Computed values

DFT (r2SCAN) predicts that AgPt6Sb (Fm-3m) has a silver electric field gradient (V_zz) of 0.00 ×10²¹ V/m² and an antimony electric field gradient (V_zz) of 0.00 ×10²¹ V/m². DFT (r2SCAN) gives FrNO2 (P3_121) a 2p-projected electron count per N site in the occupied bands of 2.6, a band center ε_2p − E_VBM of occupied N states of -6.06 eV, a 2p-projected electron count per O site in the occupied bands of 4.5 and a band center ε_2p − E_VBM of occupied O states of -3.83 eV. r2SCAN+rVV10 gives HgPbS2 (R-3m) an electron band mass of 0.43 m_e. r2SCAN+rVV10 predicts that K3Nd2AcTe6 (C2/m) (remark: 4f levels left out) has a computed minimum direct band gap of 2.15 eV, a computed energy gap including spin-orbit interaction of 1.44 eV and a computed E_g^dir (with SOC) of 2.01 eV.